In₃AlP₂ (space group Ibam) by DFT (LDA) (remark: doubtful: it includes the strain energy of another functional's geometry) → formation energy from the elements -0.03 eV/atom
CsScSTe (space group R3m) by WC → formation energy from the elements -1.48 eV/atom